Task: estimate the r2SCAN result for Ni2Ru3Be4P [R-3m].
Answer: formation energy per atom -0.4 eV per atom